Computed values

r2SCAN predicts that Ru substituting for Si at the coincidence interface of tetragonal MoSi2(110) with Ti-terminated TiN(111) (one solute atom per 0.71 nm², matched at 4:9 surface cells, rotated by 0.1°, TiN strained by 0.9% and 0.6%) (remark: not checked against measurements; an idealized interface, with no sites tried inside the TiN; may not be fully relaxed) has a segregation energy from a substitutional site in bulk MoSi2 (negative if bound) (most stable site) of -2.66 eV.